The complex formed by Sc on the Al site and a vacancy on the Al sublattice (Sc_Al–V_Al) in wurtzite aluminum nitride (Q = 0, S = 3/2, point group ~Cs) was studied in PBEsol on HSE06 geometries, where its net spin magnetization summed over all Al sites equals 0.07 electrons, its net spin magnetization summed over all N sites equals 2.93 electrons and its net spin magnetization summed over all Sc sites equals 0.01 electrons. Within DD-PBE0 on HSE06 geometries, the complex formed by C on the O site and Y on the Al site (C_O–Y_Al) in sapphire (alumina) (+1 charge state, S = 1/2, symmetry close to C1) (remark: a lower, rearranged state exists) is found to have a net spin magnetization summed over all Al sites of 0.06 electrons, a net spin magnetization summed over all C sites of 0.71 electrons, a net spin magnetization summed over all O sites of 0.18 electrons and a net spin magnetization summed over all Y sites of 0.04 electrons.